First-principles data

tetragonal (P42/nmc) Hf0.5Zr0.5O2 with Sr on 3.12% of the cation sites and compensating vacancies on 1.56% of the O sites, clamped to the polar phase's (001) plane at 0% biaxial strain, in its own lowest orientation, one quasi-random Zr16Hf15SrO63 cell by DFT-PBEsol (remark: not checked against measurements; the tetragonal cell is distorted, and is tetragonal only on average) → pseudocubic short-axis length 5.040 Å, bpc (apc ≤ bpc ≤ cpc) 5.091 Å, maximum pseudocubic lattice parameter 5.253 Å
tetragonal P42/nmc Hf0.5Zr0.5O2 with Ga substituting 12.5% of the cation sites and charge-compensating vacancies on 3.12% of the O sites, εxx = εyy = 0% referred to the polar phase's (111) plane, this phase's own lowest-energy orientation, one SQS realization, Hf14Zr14Ga4O62 by DFT-r2SCAN (remark: not checked against measurements; the tetragonal cell is distorted, and is tetragonal only on average) → pseudocubic short-axis length 5.058 Å, bpc (apc ≤ bpc ≤ cpc) 5.084 Å, maximum pseudocubic lattice parameter 5.202 Å
tin-doped ZrO2, monoclinic P21/c polymorph, 6.25% cation-site doping, zero pressure, one Zr30Sn2O64 SQS by DFT (LDA) (remark: not checked against measurements) → pseudocubic short-axis length 5.084 Å, bpc (apc ≤ bpc ≤ cpc) 5.176 Å, maximum pseudocubic lattice parameter 5.246 Å
tetragonal Hf0.5Zr0.5O2:Ce (P42/nmc, Ce at 6.25% of cations), εxx = εyy = +3% referred to the polar phase's (111) plane, this phase's own lowest-energy orientation, one SQS realization, Hf15Zr15Ce2O64 by r2SCAN+rVV10 (remark: not checked against measurements; the tetragonal cell is distorted, and is tetragonal only on average) → pseudocubic short-axis length 5.124 Å, bpc (apc ≤ bpc ≤ cpc) 5.157 Å, maximum pseudocubic lattice parameter 5.264 Å
co-substituted orthorhombic HfO2 (space group Pbcn, No. 60) with cation-site occupancies of 12.5% Gd and 6.25% Ti and 3.12% of the O sublattice unoccupied to balance the charge, zero pressure, one Hf26Gd4Ti2O62 SQS by r2SCAN+rVV10 (remark: not checked against measurements) → pseudocubic short-axis length 5.023 Å, bpc (apc ≤ bpc ≤ cpc) 5.212 Å, maximum pseudocubic lattice parameter 5.648 Å
tetragonal P42/nmc HfO2 with Mg substituting 3.12% of the cation sites and charge-compensating vacancies on 1.56% of the O sites, εxx = εyy = 0% referred to the polar phase's (001) plane, this phase's own lowest-energy orientation, one SQS realization, Hf31MgO63 by DFT (LDA) (remark: not checked against measurements; the tetragonal cell is distorted, and is tetragonal only on average) → pseudocubic short-axis length 4.975 Å, bpc (apc ≤ bpc ≤ cpc) 5.035 Å, maximum pseudocubic lattice parameter 5.174 Å
Hf0.5Zr0.5O2:Al (12.5 cat%) in the monoclinic P21/c phase with compensating V_O on 3.12% of sites, εxx = εyy = -2% referred to the polar phase's (001) plane, this phase's own lowest-energy orientation, one SQS realization, Hf14Zr14Al4O62 by r2SCAN+rVV10 (remark: not checked against measurements) → pseudocubic short-axis length 4.897 Å, bpc (apc ≤ bpc ≤ cpc) 5.124 Å, maximum pseudocubic lattice parameter 5.290 Å
antipolar orthorhombic ZrO2 (Pbca) with 3.12 cat.% La, 3.12 cat.% Y and charge-compensating oxygen vacancies (1.56% of O sites), zero pressure, one Zr30LaYO63 SQS by DFT-PBEsol (remark: not checked against measurements) → pseudocubic short-axis length 5.040 Å, bpc (apc ≤ bpc ≤ cpc) 5.105 Å, maximum pseudocubic lattice parameter 5.266 Å
antipolar orthorhombic Pbca Hf0.5Zr0.5O2 with a gallium cation fraction of 6.25% and a compensating oxygen-vacancy concentration of 1.56% of O sites, εxx = εyy = +2% referred to the polar phase's (001) plane, this phase's own lowest-energy orientation, one SQS realization, Hf15Zr15Ga2O63 by r2SCAN+rVV10 (remark: not checked against measurements) → pseudocubic short-axis length 4.925 Å, bpc (apc ≤ bpc ≤ cpc) 5.127 Å, maximum pseudocubic lattice parameter 5.348 Å
tetragonal P42/nmc Hf0.5Zr0.5O2 with Mg substituting 6.25% of the cation sites and charge-compensating vacancies on 3.12% of the O sites, εxx = εyy = 0% referred to the polar phase's (111) plane, this phase's own lowest-energy orientation, one SQS realization, Hf15Zr15Mg2O62 by r2SCAN+rVV10 (remark: not checked against measurements; the tetragonal cell is distorted, and is tetragonal only on average) → pseudocubic short-axis length 5.061 Å, bpc (apc ≤ bpc ≤ cpc) 5.086 Å, maximum pseudocubic lattice parameter 5.137 Å
tetragonal P42/nmc Hf0.5Zr0.5O2 with Al substituting 6.25% of the cation sites and charge-compensating vacancies on 1.56% of the O sites, εxx = εyy = -2% referred to the polar phase's (111) plane, this phase's own lowest-energy orientation, one SQS realization, Hf15Zr15Al2O63 by DFT-r2SCAN (remark: not checked against measurements; the tetragonal cell is distorted, and is tetragonal only on average) → pseudocubic short-axis length 5.079 Å, bpc (apc ≤ bpc ≤ cpc) 5.097 Å, maximum pseudocubic lattice parameter 5.251 Å
tetragonal P42/nmc ZrO2 with Sc substituting 12.5% of the cation sites and charge-compensating vacancies on 3.12% of the O sites, zero pressure, one Zr28Sc4O62 SQS by r2SCAN+rVV10 (remark: not checked against measurements) → pseudocubic short-axis length 5.075 Å, bpc (apc ≤ bpc ≤ cpc) 5.077 Å, maximum pseudocubic lattice parameter 5.149 Å
P42/nmc ZrO2 containing 12.5 cation% La, 6.25 cation% Si and compensating vacancies on 3.12% of O sites, zero pressure, one Zr26La4Si2O62 SQS by DFT-HSE06 (remark: not checked against measurements; the tetragonal cell is distorted, and is tetragonal only on average) → pseudocubic short-axis length 5.150 Å, bpc (apc ≤ bpc ≤ cpc) 5.197 Å, maximum pseudocubic lattice parameter 5.206 Å
polar orthorhombic (Pca21) HfO2 with Sr on 3.12% of the cation sites and compensating vacancies on 1.56% of the O sites, clamped to the polar phase's (111) plane at 0% biaxial strain, in its own lowest orientation, one quasi-random Hf31SrO63 cell by r2SCAN+rVV10 (remark: not checked against measurements) → pseudocubic short-axis length 5.024 Å, bpc (apc ≤ bpc ≤ cpc) 5.066 Å, maximum pseudocubic lattice parameter 5.243 Å
monoclinic (P21/c) ZrO2 with Ti on 6.25% of the cation sites, clamped to the polar phase's (001) plane at 0% biaxial strain, in its own lowest orientation, one quasi-random Zr30Ti2O64 cell by DFT-r2SCAN (remark: not checked against measurements) → pseudocubic short-axis length 5.053 Å, bpc (apc ≤ bpc ≤ cpc) 5.286 Å, maximum pseudocubic lattice parameter 5.288 Å
tetragonal P42/nmc ZrO2 with Gd substituting 6.25% of the cation sites and charge-compensating vacancies on 1.56% of the O sites, εxx = εyy = +3% referred to the polar phase's (111) plane, this phase's own lowest-energy orientation, one SQS realization, Zr30Gd2O63 by DFT-r2SCAN (remark: not checked against measurements; the tetragonal cell is distorted, and is tetragonal only on average) → pseudocubic short-axis length 5.170 Å, bpc (apc ≤ bpc ≤ cpc) 5.173 Å, maximum pseudocubic lattice parameter 5.294 Å